DFT results

compound	system	theory	remark	O 1s binding energy shift without final-state effects, relative to the O average in the defect-free film [eV]	initial-state O 1s core-level binding energy shift relative to the same atom in the defect-free structure [eV]
amorphous InGaZnO4 of low density (5.24 g/cm³)	O atom (bonded to 3 In; 3.61 Å from the defect) at interstitial H (charge -1; as a hydroxyl; nearest metals Zn at 2.4 Å, In at 2.7 Å, Zn at 2.8 Å, In at 2.9 Å and In at 2.9 Å)	DFT-r2SCAN	not checked against measurements; a learned potential made the glass; it may ionize in a larger cell; metals trap two of the electrons, and in HSE06 such forms are almost never as stable as charge +1; without the cell's charged background, about 0.2 eV higher per unit of positive charge; with the core hole its sign may differ	-0.14	-0.36